First-principles data

crystal	space group	case	theory	remark	electron effective mass [m_e]
defect chalcopyrite ZnGa2Se4	-	+3% biaxial strain parallel to (001)	DFT-PBE	-	0.13
Zr3Ge3N8	R3	-	DFT-PBEsol	-	2.22
BiScAl2O6	I-42m	at 8 GPa	DFT-PBEsol	-	0.30
WSeTe	-	isolated sheet	r2SCAN+rVV10	doubtful	0.52
AgTlTeO3	Iba2	[100], [010] shear strain component = +1.12%	rev-vdW-DF2	-	0.58
SnSi4Ge5	I-4	-0.5% strain applied along the [001] axis	GLLB-SC	doubtful	0.27
GaAl3AsSb3	Cm	-2% biaxial strain parallel to (100)	DFT-PBEsol	-	0.07
KSn2Cl5	I4/mcm	-	DFT (LDA)	-	0.44
Cs2NaYCl6	Fm-3m	at 1.5 GPa	DFT (LDA)	-	1.29
monoclinic ZrO2	-	-	PW91+U	-	1.67
W3MoS8	Imm2	-	PBE+D3(BJ)	doubtful	0.55
Mg3ZnO4	Cmmm	-0.8% strain applied along the [010] axis	LAK	-	0.33
KScHf2O6	Amm2	-	DFT-PBEsol	doubtful	2.03
Ge2SSe	Pmn2_1	+0.8% biaxial strain parallel to (010)	rev-vdW-DF2	-	0.28
Ga4AsP3	P-43m	+1.2% strain applied along the [110] axis	DFT-PBE	-	0.08
Hf3TiO8	I-42m	-	DFT-PBE	-	3.01
chalcopyrite LiInS2	I-42d	-	DFT-PBE	-	0.31
AlBN2	R3m	-	DFT-PBEsol	-	0.42
trigonal Se	P3_121	+2% [11-20] uniaxial strain, lateral dimensions fixed	PBE+D3+SOC	doubtful: it relaxed to a cell whose proportions differ from the given one's by over 8%	0.08
LaYIn2O6	P3m1	at 9 GPa	mBJ	-	0.48
tetragonal PbTiO3	P4mm	-	DFT (r2SCAN)	doubtful	1.01
Li2GeMoO6	R-3	-	optB88-vdW	-	0.99
Y3Ga4N7	C2/m	-	DFT-PBE	-	0.21
Hg2SO4	P2/c	-1% biaxial strain parallel to (001)	r2SCAN+D3(BJ)	-	0.39
B4AlSbAs4	Cm	[010], [001] shear strain component = +3%	DFT-PBE	doubtful	0.43
CsAuF2	R-3m	with the lattice vectors of CsAgF2	PBEsol+U	doubtful: the gap is so narrow that the bands may be inverted	0.54
Ge2N2O	Cmc2_1	-3% biaxial strain parallel to (010)	revPBE+D3(BJ)	-	0.34
beta-quartz GeO2	P6_222	-	DFT-PBE	-	0.39
MgCdSn2O6	R3	+1% equibiaxial strain in (0001), other strain components zero	DFT-PBEsol	-	0.21
WSe3	P4/ncc	-1.5% biaxial strain in the (001) plane, other dimensions held	GFN1-xTB (tight binding)	doubtful: it relaxed to a cell whose proportions differ from the given one's by over 8%	0.73
WMo3S4Se4	Pm	+2% biaxial strain in the (001) plane	DFT-PBE	-	0.62
ZrSi5N8	Pm	-	GFN1-xTB (tight binding)	doubtful	4.71